Calculated properties

Crystal, System, Functional, Remark, Initial-state energy relative to the isolated neutral passivated site and gas-phase H2S [eV], Energy of the final state with respect to the neutral passivated site alone and a free H2S molecule [eV]
Si dangling bond (three C back bonds) near the interface of SiO2 with the polar faces of 4H-SiC, "0.8 Å into the 4H-SiC from interface 1, the Si face, (0001), of 4H-SiC against SiO2, total charge 0, reaction: among the atoms of Si-H + H2S, a step that breaks Si-H and S-H and forms Si-H, Si-S and O-H", r²SCAN+rVV10, one path at one site in one model; not checked against measurements, 0.35, 1.31